First-principles data

Formula & Symmetry & Method & Magnetization M [μB per atom] \\
\hline
cubic IrLi$_2$Zn & F$\bar{4}$3m, No. 216 & DFT-LDA & 0.00 \\